monoclinic zirconium dioxide (#14), C substitutional on O complexed with a vacancy on the O sublattice, charge -1, spin 1/2, on the O site with 4 Zr at a mean 2.21 Å and the O site with 3 Zr at a mean 2.09 Å, about C1 symmetry, nucleus: Zr with 6 O at 2.10 to 2.30 Å and 1 C at 2.19 Å, 6.19 Å from the atom with the most spin
functional: DD-PBE0 on HSE06 geometries
remark: not checked against measurements
quadrupole coupling eQVzz/h of ⁹¹Zr: -30.3 MHz